First-principles data

monoclinic AlCuTeS [Cc] by DFT (r2SCAN) → modulus of rigidity (G) 32 GPa, elastic modulus 84 GPa
trigonal PdB [P-3m1] by DFT (r2SCAN) → net spin moment 0.0 μB/atom